Calculations on the reaction N-H* + MoO2Cl2 → N-MoO2Cl* + HCl at a full inhibitor layer of 1,2,4-triazole (bound by triazole + NH2* → C2H2N3* + NH3; 3.4 per nm²), less one molecule per cell, on amorphous Si3N4 with 4.3 NH2 and 4.3 NH per nm² (1.16 nm² cell) with r²SCAN+rVV10 (remark: one patch of a glass that a learned potential made; the slab has a lower form) yield a Bader charge of the reacting N atom at the transition state of -1.67 e, a Bader charge of the reacting H atom at the transition state of 0.42 e, a Bader charge of the reacting Mo atom at the transition state of 2.50 e and a Bader charge of the reacting Cl atom at the transition state of -0.56 e.
Calculations on the etch step *AlF + HCl(g) → *AlF-Cl + H (on 1 N) (HCl splitting its H-Cl bond) on (10-10) face of AlN with one F adsorbed on each topmost Al site and one H on each topmost N site (0.93 nm² cell) with r²SCAN+rVV10 (remark: charges from the smooth valence density) yield a Bader charge of the reacting N atom at the transition state of -2.27 e, a Bader charge of the reacting Al atom at the transition state of 2.44 e, a Bader charge of the reacting Cl atom at the transition state of -0.51 e and a Bader charge of the reacting H atom at the transition state of 0.36 e.
With r²SCAN+rVV10, we obtain for the reaction [C4H12NSi]* + Mo(MeCp)(CO)2(NO) → [C4H12NSi]Mo(MeCp)(CO)(NO)* + CO (Mo(MeCp)(CO)2(NO) = dicarbonyl(methylcyclopentadienyl)(nitrosyl)molybdenum) at a full inhibitor layer of bis(dimethylamino)dimethylsilane (bound by SiMe2(NMe2)2 + H* → SiC4H12N* + C2H7N; 1.8 per nm²), less one molecule per cell, on amorphous Al2O3 with 7.2 OH per nm² (1.11 nm² cell) (remark: an unconfirmed saddle; one patch of a glass that a learned potential made; the slab has a lower form) a Bader charge of the reacting N atom at the transition state of -1.43 e, a Bader charge of the reacting Mo atom at the transition state of 1.56 e and a Bader charge of the reacting C atom at the transition state of 0.98 e.
Calculations on the reaction Mo(NtBu)2(NMe2)2 → Mo(NtBu)2(NMe2)* + NMe2* (Mo(NtBu)2(NMe2)2 = bis(tert-butylimido)bis(dimethylamido)molybdenum) at a full inhibitor layer of bis(dimethylamino)dimethylsilane (bound by SiMe2(NMe2)2 → SiC6H17N2* + ½ H2; 2.0 per nm²) on pristine Mo(110) (1.54 nm² cell) with r²SCAN+rVV10 (remark: an unconfirmed saddle; the inhibitors move aside, over an unknown barrier) yield a Bader charge of the reacting N atom at the transition state of -1.12 e.
With r²SCAN+rVV10, we obtain for the reaction BuNH2 → C4H10N* + H* (by N-H scission; BuNH2 = butylamine) on pristine Cu(111) (0.88 nm² cell) a Bader charge of the reacting N atom at the transition state of -1.05 e and a Bader charge of the reacting H atom at the transition state of -0.04 e.